Calculations on trigonal B2F2O3Pb [P31m] (temp. 300 K) with r2SCAN yield a frequency below which heat is carried in 100 nm grains (50%) of 167 cm-1 and a frequency below which heat is carried in 100 nm grains (90%) of 577 cm-1.
Calculations on ErCoO3 [Pnma] (at 600 K) with r2SCAN+U yield a frequency below which heat is carried in 100 nm grains (50%) of 83 cm-1 and a frequency below which heat is carried in 100 nm grains (90%) of 322 cm-1.
With r2SCAN+U, we obtain for rhombohedral MnO3Zr [R3c] (temp. 300 K) a frequency below which heat is carried in 100 nm grains (50%) of 95 cm-1 and a frequency below which heat is carried in 100 nm grains (90%) of 241 cm-1.
Calculations on monoclinic Ba2N3Nb [C2/c] (temp. 600 K) with r2SCAN yield a frequency below which heat is carried in 100 nm grains (50%) of 49 cm-1 and a frequency below which heat is carried in 100 nm grains (90%) of 387 cm-1.
With r2SCAN+U, we obtain for CuCrSbO6 [P42nm] (at 600 K) a frequency below which heat is carried in 100 nm grains (50%) of 108 cm-1 and a frequency below which heat is carried in 100 nm grains (90%) of 273 cm-1.
Calculations on orthorhombic Ca2MgP2 [Cmc2_1] (temp. 300 K) with r2SCAN yield a frequency below which heat is carried in 100 nm grains (50%) of 82 cm-1 and a frequency below which heat is carried in 100 nm grains (90%) of 218 cm-1.
Calculations on Ga4B6O15 [R3] (at 600 K) with r2SCAN yield a frequency below which heat is carried in 100 nm grains (50%) of 75 cm-1 and a frequency below which heat is carried in 100 nm grains (90%) of 169 cm-1.
Calculations on Pr3WO6(BO3) [P63] (at 600 K) with r2SCAN yield a frequency below which heat is carried in 100 nm grains (50%) of 48 cm-1 and a frequency below which heat is carried in 100 nm grains (90%) of 248 cm-1.